rutile titanium dioxide, defect pair of an oxygen vacancy and gallium incorporated on the titanium sublattice, charge 0, spin 1/2, about C1 symmetry, nucleus: Ti with 6 O at 1.84 to 2.06 Å, 2.82 Å from the atom with the most spin
functional: PBEsol on HSE06 geometries
remark: hardly checked against measurements for such a metal; the defect's images may have set the spin's place; the orbital term is left out, and may be large
⁴⁷Ti anisotropic hyperfine coupling b (A∥ = a + 2b): -1.65 MHz

wurtzite aluminum nitride (space group P63mc, No. 186), defect pair of zirconium incorporated on the aluminum sublattice and titanium incorporated on the aluminum sublattice, charge +1, spin 1/2, about Cs symmetry, nucleus: Ti with 4 N at 1.94 to 2.07 Å, part of the defect and with the most spin
functional: HSE06
remark: transition-metal guests' couplings missed their lab check; the orbital term is left out, and may be large
⁴⁷Ti anisotropic hyperfine coupling b (A∥ = a + 2b): 14.3 MHz